DFT results

a collision-limit estimate on ωB97M(2)//PBE0-D3(BJ) predicts that the gas-phase reaction InMe3 → InMe2 + Me (remark: not checked against measurements) has an upper-limit estimate of log10(k_∞ / s⁻¹) at T = 200 °C of -11.6, an upper-limit estimate of log10(k_∞ / s⁻¹) at T = 300 °C of -6.3 and an upper-limit estimate of log10(k_∞ / s⁻¹) at T = 400 °C of -2.7.
a collision-limit estimate on r2SCAN-D4//PBE0-D3(BJ) gives the gas-phase reaction Al(hmds)3 → Al(hmds)2 + hmds (hmds: bis(trimethylsilyl)amido) (remark: not checked against measurements) an upper-limit estimate of log10(k_∞ / s⁻¹) at T = 200 °C of -23.7, an upper-limit estimate of log10(k_∞ / s⁻¹) at T = 300 °C of -15.3 and an upper-limit estimate of log10(k_∞ / s⁻¹) at T = 400 °C of -9.5.
a collision-limit estimate on ωB97M(2)//PBE0-D3(BJ) gives the gas-phase reaction Co(MeCp)(cod) → Co(MeCp) + cod (cod: 1,5-cyclooctadiene) (remark: not checked against measurements; far from the other functionals) an upper-limit estimate of log10(k_∞ / s⁻¹) at T = 200 °C of -28.6, an upper-limit estimate of log10(k_∞ / s⁻¹) at T = 300 °C of -19.8 and an upper-limit estimate of log10(k_∞ / s⁻¹) at T = 400 °C of -13.7.
a collision-limit estimate on ωB97M(2)//PBE0-D3(BJ) gives the gas-phase reaction GeH2(NMe2)2 → GeH(NMe2)2 + H (remark: not checked against measurements) an upper-limit estimate of log10(k_∞ / s⁻¹) at T = 200 °C of -20.4, an upper-limit estimate of log10(k_∞ / s⁻¹) at T = 300 °C of -13.8 and an upper-limit estimate of log10(k_∞ / s⁻¹) at T = 400 °C of -9.1.
a collision-limit estimate on r2SCAN-D4//PBE0-D3(BJ) gives the gas-phase reaction Ru(C6H6)(C4H6) → Ru(C6H6) + butadiene (C4H6: butadiene) (remark: not checked against measurements) an upper-limit estimate of log10(k_∞ / s⁻¹) at T = 200 °C of -19.1, an upper-limit estimate of log10(k_∞ / s⁻¹) at T = 300 °C of -12.3 and an upper-limit estimate of log10(k_∞ / s⁻¹) at T = 400 °C of -7.5.
a collision-limit estimate on ωB97M(2)//PBE0-D3(BJ) predicts that the gas-phase reaction SiH → Si + H (remark: not checked against measurements) has an upper-limit estimate of log10(k_∞ / s⁻¹) at T = 200 °C of -17.7, an upper-limit estimate of log10(k_∞ / s⁻¹) at T = 300 °C of -11.9 and an upper-limit estimate of log10(k_∞ / s⁻¹) at T = 400 °C of -7.9.
a collision-limit estimate on PBE0-D3(BJ) gives the gas-phase reaction TaCl3(OiPr)2 → TaCl2(OiPr)2 + Cl (remark: not checked against measurements) an upper-limit estimate of log10(k_∞ / s⁻¹) at T = 200 °C of -27.1, an upper-limit estimate of log10(k_∞ / s⁻¹) at T = 300 °C of -19.3 and an upper-limit estimate of log10(k_∞ / s⁻¹) at T = 400 °C of -13.8.
a collision-limit estimate on PBE0-D3(BJ) gives the gas-phase reaction Zr(NHiPr)(NMe2)3 → Zr(NMe2)3 + NHiPr (remark: not checked against measurements) an upper-limit estimate of log10(k_∞ / s⁻¹) at T = 200 °C of -22.0, an upper-limit estimate of log10(k_∞ / s⁻¹) at T = 300 °C of -14.7 and an upper-limit estimate of log10(k_∞ / s⁻¹) at T = 400 °C of -9.5.